Simulation summary

compound	symmetry	case	method	theoretical E_g (direct) [eV]
trigonal Al₅InP₃Sb₃	P3m1, no. 156	-	HSE03	0.157
tetragonal BaRb₂SiSe₄	I4̄2m, no. 121	-	HSE06	3.305
YScO3	Pmn21	-	evGW@r2SCAN	4.496
hexagonal SnKAs	P6₃mc, no. 186	(101̄0)-plane biaxial strain: +2%, cell clamped out of plane	GW (G0W0 from PBEsol)	0.423
monoclinic CdGe₂Br₆	C2/m, no. 12	constrained to the PbGe₂Br₆ lattice	LDA	2.439
rhombohedral Bi₂Sr₃O₈	R3̄m, no. 166	constrained to the Sr₃V₂O₈ lattice	HSE06	3.003
orthorhombic CO	Pnma, no. 62	at a pressure of 2 GPa	HSE06+D3	6.866
orthorhombic AlKO₂	Pbca, no. 61	-1.6% (001) biaxial strain	DD-r2SCANH	8.335